First-principles data

rhombohedral Fe-Co compound Fe4Co (0001) in R-3m, no. 166 (8.2 Å thick) was studied in SevenNet-l3i5 (machine-learned potential), where its surface energy γ equals 2.37 J/m2. Within PBE, trigonal Sr3ZrTiRuO9 in P3m1, no. 156 is found to have a mean density of states in a window of roughly ±0.4 eV centred on EF of 0.198 states/eV per atom, a spin polarisation of the electronic states near the Fermi level of -64.33 % and a largest single-site spin moment (m_max) of 1.382 μB. Within rev-vdW-DF2, a 2D slab of tetragonal Ge2Si in I4/mmm, no. 139 (number of layers: 4) is found to have a work function φ of 4.67 eV. Within vdW-DF-cx, La substituting for Hf (8-fold site) in Hf3TiO8 in Fmm2 (1 in 6) (remark: doubtful) is found to have a total spin magnetic moment of the cell of 0.991 μB.